SrGaSnH in P3m1, No. 156 by an independent-particle absorption spectrum (r2SCAN, shifted to G0W0's gap) -> spread of the onset of absorption between polarisations 0.58 eV, limiting solar efficiency of a film 500 nm thick 22.9 %, absorption coefficient at 1064 nm 0.00 per μm, birefringence at 1064 nm 0.884, refractive index at 1064 nm 3.86, calculated height of the onset of absorption above the band gap 0.31 eV
Rb₄ZrTe₃Se in Pnma, No. 62, gap: HSE06, wavelength: 589, thickness: 500 by r2SCAN with independent particles and HSE06's gap -> spread of the onset of absorption between polarisations 0.07 eV, absorption coefficient at 589 nm 0.00 per μm, limiting solar efficiency of a film 500 nm thick 3.3 %, electronic permittivity by independent particles 4.23, Abbe number 7.2